First-principles data

B5N3P2 (Cm) by r2SCAN → unit-cell edge length a 22.35 Å, length of lattice vector b 2.728 Å, lattice constant c 3.292 Å, theoretical density 2.623 g/cm^3, mean nearest-neighbour (NN) spacing 1.559 Å, conventional unit cell angle β 94.54 °
Ba2NbSnO6 (Fm-3m) by HSE06 → ΔE_f -2.50 eV per atom
orthorhombic In₂Al₂N₃As (#25) by PBEsol → electronic density of states near the Fermi level (within about 0.2 eV) 0.118 states/eV per atom
orthorhombic CsRbAsBr₅ (#44) by PBEsol → compression modulus 11 GPa
rhombohedral Rb₃AuC₄N₄ (#161) by PBEsol → calculated direct gap E_g,dir 4.440 eV
orthorhombic Sc₃N₂S (#71) by PBEsol → Debye characteristic temperature from elastic data 722.4 K
tetragonal CuGaSiSe₄ (#82) by r²SCAN+D3(BJ) → average electron effective mass 0.22 m₀
tetragonal LaRh₂Zn₄ (#139) by HSE06 → electronic density of states near the Fermi level (within about 0.2 eV) 0.348 states/eV per atom